Simulation summary

Within PBEsol, orthorhombic ordered MoIn0.5Ga0.5O4 [Imm2, No. 44] is found to have a ΔH_mix relative to MoGaO4 (I41md) and MoInO4 (I41md) of 9.648 meV atom⁻¹, a Voigt-Reuss-Hill Poisson ratio ν_VRH of 0.335, a polycrystalline longitudinal elastic wave velocity v_l of 7.070 km/s, an aggregate shear-wave velocity V_S of 3.519 km/s and a Debye temperature derived from elastic moduli of 524.4 K.